First-principles data

At the HSE06 level, Al2O3 (space group Pm) shows a calculated widest DOS gap near the Fermi level E_F of 6.295 eV and a calculated energy gap between occupied and unoccupied states of 6.295 eV. Experimentally, Al2O3 (sapphire, R-3c) has a band gap of 9.25 eV.
At the r2SCAN level, Cu2ZrTeS2 (space group C2/m) shows a calculated band-gap energy of 0.27 eV.
According to r2SCAN, Sc2Co7NiAl2 (space group Cmm2) (two solute atoms near each other) has a density of electronic states g(E) within roughly 0.4 eV on either side of the Fermi level of 0.857 states/eV per atom, a degree of spin polarisation around E_F of -43.02 %, a net spin magnetic moment per cell of 20.78 μB, a largest local spin magnetic moment μ_spin of 1.742 μB and a pair interaction energy (negative = attractive) of 0.057 eV.
At the WC level, Mg2Hg2SeTe3 (space group Pm) (remark: doubtful: it includes the strain energy of another functional's geometry) shows a formation energy of -0.50 eV/atom.